Calculated properties

1. GaLiAs$_2$O$_7$ (space group C2): r2SCAN meta-GGA mean Li Bader volume 3.4 Å^3, mean Ga Bader volume 6.8 Å^3, mean As Bader volume 7.3 Å^3, mean O Bader volume 14.2 Å^3
2. In$_4$Ca$_5$Sb$_5$ (space group P4nc): r2SCAN+rVV10 Ca 3d PDOS at E$_F$ (states/eV/Ca atom) 0.26, In 5s PDOS at E$_F$ (states/eV/In atom) 0.085, In 5p PDOS at E$_F$ (states/eV/In atom) 0.24, Sb 5s PDOS at E$_F$ (states/eV/Sb atom) 0.014, Sb 5p PDOS at E$_F$ (states/eV/Sb atom) 1.07
3. ZnAg$_2$K$_3$F$_9$ (space group C2/m): r2SCAN shifted to the HSE06 gap calculated absorption onset energy minus bandgap 0.03 eV, direct optical absorption onset E$_{onset}$ at 10 μm⁻¹ 0.45 eV, ideal PCE at 0.5 μm absorber thickness (direct transitions only) 1.0 %
4. Ag$_4$As (space group I4/m): r2SCAN meta-GGA interband ε$_2$ at 0.5 eV 22, interband ε$_2$ at 0.75 eV 32, interband ε$_2$ at 1 eV 45, interband ε$_2$ at 1.25 eV 33, interband ε$_2$ at 1.5 eV 26, interband ε$_2$ at 2 eV 20
5. C15H12Ag2N4O6S (space group P-1): r2SCAN+rVV10 V/N 10.5 Å3/atom
6. C$_8$H$_{10}$Br$_2$N$_6$Zn (space group P-1): r2SCAN + spin-orbit coupling r2SCAN-calculated gap including spin-orbit effects 2.98 eV
7. Rh$_4$Mg$_3$Ge (space group P4/mmm): r2SCAN meta-GGA Re(ε) at 633 nm -2.9, imaginary relative permittivity (2nk) at 633 nm 19
8. Ti5FeSb3 (space group P63/mcm): r2SCAN meta-GGA absolute local spin moment on Fe including SOC 2.53 Bohr magnetons, total spin moment (SOC included) 1.17 μB per formula unit
9. Ti$_4$La$_4$BaO$_{15}$ (space group P3c1): r2SCAN meta-GGA E$_f$ -3.60 eV atom⁻¹
10. CaPd3Si2 (space group Imma): r2SCAN meta-GGA plasma energy 3.54 eV, Fermi velocity v$_F$ (rms) 4.79 ×10⁵ m/s, resistivity–mean free path product (ρλ) 20.1 ×10⁻¹⁶ Ω m², minimum unscreened plasma frequency 3.27 eV, max. plasma freq. 3.98 eV, ρλ product along the best axis 16.5 ×10⁻¹⁶ Ω m²
11. Ni$_4$CeLi (space group F-43m): r2SCAN meta-GGA n(Ce 5d) per atom summed over filled states 3.1, normalized first moment of the occupied Ce 5d projected density of states about E$_F$ -2.68 eV, n(Ce 4f) per atom summed over filled states 1.0, normalized first moment of the occupied Ce 4f projected density of states about E$_F$ -1.26 eV, n(Ni 3d) per atom summed over filled states 8.8, normalized first moment of the occupied Ni 3d projected density of states about E$_F$ -1.97 eV
12. Sn$_2$NpRbBr$_8$ (space group P2/m): r2SCAN+rVV10 shifted to the HSE06 gap RI (long-wavelength limit) 2.00, high-frequency dielectric constant ε$_∞$ 4.00, refractive index at 589 nm 2.09, birefringence Δn at long wavelengths 0.072, optical birefringence at 589 nm 0.094, constringence 13